Formula & Space group & Case & Functional & Density of states within about 0.2 eV of the Fermi level [states/eV per atom] \\
\hline
(100)-oriented Hf$_4$PtCd surface & C2/m, no. 12 & 11.3 Å film & LDA & 1.284 \\